Simulation summary

V_O+H defect, one H occupying the O vacancy, in amorphous In$_2$O$_3$ (cells of 150 atoms), site average by HSE06 (relaxed in HSE06) (remark: a learned potential made the glass; not checked against measurements) => reaction energy per H of filling the vacancy from H2 gas (negative if favourable) (charge 0 when empty and +1 when filled, Fermi level at the conduction band minimum) -0.81 eV, reaction energy per H of filling the vacancy from H2 gas (negative if favourable) (charge +2 when empty and +1 when filled, Fermi level at the conduction band minimum) 0.47 eV
V_O filled by one H in amorphous Sn-Zn-O, Sn:Zn = 2:1, site average by DFT (r2SCAN) (remark: a learned potential made the glass; not checked against measurements) => reaction energy per H of filling the vacancy from H2 gas (negative if favourable) (charge 0 when empty and +1 when filled, Fermi level at the conduction band minimum) -0.84 eV, reaction energy per H of filling the vacancy from H2 gas (negative if favourable) (charge +2 when empty and +1 when filled, Fermi level at the conduction band minimum) -0.26 eV
V_OH defect (one H inside an O vacancy) in a-In-Hf-Zn-O with In:Hf:Zn = 3:1:2, site average by DD-PBE0 (remark: a learned potential made the glass; not checked against measurements) => reaction energy per H of filling the vacancy from H2 gas (negative if favourable) (charge 0 when empty and +1 when filled, Fermi level at the conduction band minimum) -0.02 eV, reaction energy per H of filling the vacancy from H2 gas (negative if favourable) (charge +2 when empty and +1 when filled, Fermi level at the conduction band minimum) -0.78 eV
an O vacancy holding one H in amorphous In-Y oxide (In:Y = 5:1), mean over sites by hybrid DFT (HSE06) (remark: a learned potential made the glass; not checked against measurements) => reaction energy per H of filling the vacancy from H2 gas (negative if favourable) (charge 0 when empty and +1 when filled, Fermi level at the conduction band minimum) -0.38 eV, reaction energy per H of filling the vacancy from H2 gas (negative if favourable) (charge +2 when empty and +1 when filled, Fermi level at the conduction band minimum) -0.11 eV
V_OH defect (one H inside an O vacancy) in a-Al-Sn-Zn-O with Al:Sn:Zn = 1:2:4, site average by HISS (remark: a learned potential made the glass; not checked against measurements) => reaction energy per H of filling the vacancy from H2 gas (negative if favourable) (charge 0 when empty and +1 when filled, Fermi level at the conduction band minimum) 0.02 eV, reaction energy per H of filling the vacancy from H2 gas (negative if favourable) (charge +2 when empty and +1 when filled, Fermi level at the conduction band minimum) -1.01 eV